Computed values

B4 zinc(II) oxide, Ag_Zn-N_O pair, charge -1, spin 1/2, about C3v symmetry, nucleus: Zn with 4 O at 1.97 to 2.01 Å, 2.96 Å from the atom with the most spin; r²SCAN on HSE06 geometries; ⁶⁷Zn quadrupolar coupling constant C_Q: 6.70 MHz; N↑ − N↓ in the atom's Voronoi cell: 0.004 electrons
InGaZnO4 (space group P2/m), Li on Zn's site next to Li on Zn's site, Ga and Zn ordered in rows, charge -1, spin 1/2, about Cs symmetry, nucleus: Zn with 4 O at 1.96 to 2.03 Å, 4.11 Å from the atom with the most spin, mean of 2 alike; DD-PBE0 on HSE06 geometries; ⁶⁷Zn quadrupolar coupling constant C_Q: -7.66 MHz; N↑ − N↓ in the atom's Voronoi cell: 0.001 electrons